First-principles data

hexagonal HfLa2N2Te2 (space group P-6m2, hexagonal) was studied in r2SCAN meta-GGA, where its ρ equals 7.533 g cm⁻³, its mean NN distance equals 2.585 Å, its lattice parameter a equals 3.745 Å, its lattice parameter c equals 13.42 Å and its average Te-site bond length (4 nearest neighbors) equals 3.075 Å.
trigonal NbReS2Se2 (space group P3m1, trigonal) was studied in PBE+D3(BJ), where its ρ equals 7.327 g cm⁻³, its mean NN distance equals 2.467 Å, its lattice parameter a equals 3.317 Å, its lattice parameter c equals 11.92 Å and its average Nb-site bond length (6 nearest neighbors) equals 2.519 Å.